Crystal	Symmetry	Case	experimental value	Theory	Remark	Result
Hf<sub>2</sub>MnRh	No. 123	-	-	HSE06 hybrid DFT	-	calculated VBM–CBM gap 0.00 eV
Sn<sub>4</sub>F<sub>4</sub>I<sub>3</sub>Br	No. 8	-	-	r2SCAN+rVV10	-	electron band mass 0.43 m0
Ta<sub>5</sub>Ge	No. 65	at the lattice parameters of Ta<sub>5</sub>Sn	-	DFT (PBEsol)	-	density of electronic states g(E) within roughly 0.2 eV on either side of the Fermi level 0.753 states/eV per atom
BiGa3S2Te4	R3m	-	-	DFT-LDA	-	density of electronic states g(E) within roughly 0.2 eV on either side of the Fermi level 0.316 states/eV per atom
NaK<sub>3</sub>ZrSe<sub>4</sub>	No. 215	at the lattice parameters of NaAg<sub>3</sub>ZrSe<sub>4</sub>	-	DFT (PBEsol)	-	calculated min. direct gap 1.459 eV
Ti<sub>3</sub>S<sub>2</sub>Te<sub>4</sub>	No. 156	-	-	rVV10	-	cell volume per atom 25.4 Å^3/atom
Zr<sub>2</sub>TiTe<sub>6</sub>	No. 164	-	-	r2SCAN+D3(BJ)	without LO-TO splitting	highest Γ-point phonon frequency 253 cm⁻¹
TaNiGa	F-43m	-2% biaxial strain in the (001) plane	-	B1WC	-	calculated VBM–CBM gap 0.52 eV
FeAl (iron monoaluminide)	No. 74	+1% biaxial strain parallel to (001)	-	DFT (PBEsol)	without LO-TO splitting	highest Γ-point phonon frequency 383 cm⁻¹
Cs<sub>2</sub>GeCl<sub>6</sub> (cesium hexachlorogermanate)	No. 225	-	refractive index 1.68 (I1_1, at 589 nm)	DFT-LDA	-	average electronic part of the relative permittivity 2.945; isotropically averaged refractive index n(λ → ∞) 1.716; Δn (n<sub>e</sub> − n<sub>o</sub>) 0.000
MgYCuGa	No. 216	-	-	BEEF-vdW	-	cell volume per atom 19.6 Å^3/atom
La2Ir2Ag	Immm	-	-	vdW-DF-cx	-	density of electronic states g(E) within roughly 0.2 eV on either side of the Fermi level 0.666 states/eV per atom